DFT results

Q: What does SCAN give for Mo2Nb2S3Se2Te3 (Pm) (remark: doubtful: it includes the strain energy of another functional's geometry)?
A: The energy of mixing from Mo4S3Se2Te3 and Nb4S3Se2Te3 in the Pm structure is -16.03 meV/atom.